1. the gas-phase dissociative ionization e⁻ + HfBr4 → HfBr3⁺ + Br + 2 e⁻: B2GP-PLYP-D3(BJ)//ωB97X-D3(BJ) (remark: not checked against measurements) thermodynamic threshold energy at 0 K 12.13 eV
2. clean a-InGaZnO₄ slab, C atom (bonded to H, 2 C and Zr; one of 5 alike) of intact adsorbed ZrCp(NMe2)3, coverage 0.86 per nm²: PBEsol ΔSCF on r2SCAN+rVV10 geometries (remark: its lab check passed, but had no case like this; one small patch, and a learned potential made the glass; at best metastable, as a reacted form is lower) C 1s binding energy (referenced to the vacuum level of the adsorbate-free surface, calibrated to one measured line) 290.73 eV
3. gas-phase dissociation SiMe(OSiH3)⁺ → SiMe⁺ + SiH3O: ωB97M-V//ωB97X-D3(BJ) (remark: not checked against measurements) fragmentation energy at 0 K 4.29 eV
4. α-Al2O3 (R-3c), As on Al's site, charge +1, spin 1/2, about C3 symmetry, nucleus: Al with 6 O at 1.82 to 1.99 Å, 2.86 Å from the atom with the most spin, mean of 3 alike: DD-PBE0 on HSE06 geometries (remark: this charge is never the stable one; the isotropic part lacks core polarization) isotropic hyperfine parameter a for ²⁷Al -5.17 MHz, ²⁷Al dipolar hyperfine coupling b (A∥ = a_iso + 2b) 0.41 MHz
5. rutile-phase TiO₂ containing 2 Ga in place of Ti and 1 vacant O site per 8 formula units, lowest arrangement found, (110) film clamped to the lattice of IrO2, space group P1, the ideal rutile cell's axes a ≤ b: PBEsol on r2SCAN+rVV10 geometries (remark: not checked against measurements; for one orientation of the dopants) average gallium Born charge along a 3.20 e, mean Born charge of gallium in the b direction 3.30 e, average dynamical effective charge of gallium in the c direction 4.04 e, average titanium Born charge along a 5.60 e, mean Born charge of titanium in the b direction 5.91 e, average dynamical effective charge of titanium in the c direction 6.38 e
6. (2×1) Si(100) with H on every dimer atom, one each, etch step (*Ge)(*Si)(*SiH)SiF + HF(g) → (*Si)(*SiH)SiF2 + *GeH (HF breaking the Si-Ge back bond; Ge in place of one of the site's Si neighbours), 1.18 nm² cell: rev-vdW-DF2//r2SCAN+rVV10 (remark: not checked against measurements) initial-state adsorption energy E_ads (negative values indicate binding) -0.33 eV, ΔE_rxn (separated reactants → product) -0.58 eV
7. CCN* → C2* + N* on the Si-terminated Mo₃Si(110) surface: r2SCAN+rVV10//rev-vdW-DF2 (remark: not checked against measurements) ΔE_rxn (species adsorbed separately) -0.01 eV
8. GaAs (gallium monoarsenide) (F4̄3m), slip by 1/2[11̄0] on the (111) plane, in the shuffle set, under 2% tensile biaxial strain in the plane: PBEsol on r2SCAN geometries (remark: not checked against measurements) unstable stacking-fault energy, also relaxed sideways 1083 mJ/m²
9. gaseous CH3C(CH2)NH2, 10 Pa in 100 Pa of N2: unimolecular rate theory on PBE0-D3(BJ) (remark: the same calculation in ωB97M-V missed its lab check on main-group rates; faster routes may be missing) decadic logarithm of the maximum total rate coefficient for single-step unimolecular decomposition in s⁻¹ at 100 °C -33.7, decadic logarithm of the maximum total rate coefficient for single-step unimolecular decomposition in s⁻¹ at 200 °C -23.1, decadic logarithm of the maximum total rate coefficient for single-step unimolecular decomposition in s⁻¹ at 300 °C -16.1, decadic logarithm of the maximum total rate coefficient for single-step unimolecular decomposition in s⁻¹ at 400 °C -11.2, T(k_tot,upper = 0.01 s⁻¹) for one-step unimolecular decomposition 725 °C
10. transition state of the gas-phase oxidative addition RhCp + SiH2Cl2 → Rh(SiH2Cl)CpCl, singlet path, step 2 of 2: ωB97X-D3(BJ) imaginary-mode wavenumber (magnitude) 139 1/cm, Rh–Cl distance for the extra bond between the two reactants 2.47 angstrom, order of the additional rhodium-chlorine bond between the two reacting species from Mayer analysis 0.42, Σq_Hirshfeld (atoms of reactant 1) 0.19 e
11. AlMe3 adsorbed on α-cristobalite SiO2(101) with 4.9 Cl per nm², coverage 0.61 per nm², intact: HSE06-D3//r2SCAN+rVV10 (remark: not checked against measurements; at best metastable, as a reacted form is lower in r2SCAN+rVV10) ΔE_ads relative to ½ Al2(CH3)6(g) 0.05 eV
12. clean Mo(110), Cl atom (bonded to 3 Mo of the surface; one of 3 alike) of reacted GaCl3 (split into Ga (on Mo) and 3 × Cl (on Mo)), coverage 0.89 per nm²: r2SCAN ΔSCF on r2SCAN+rVV10 geometries (remark: its lab check passed, but had no case like this; other products may be lower) BE(Cl 2p3/2) relative to the Fermi edge with single-line experimental calibration 199.33 eV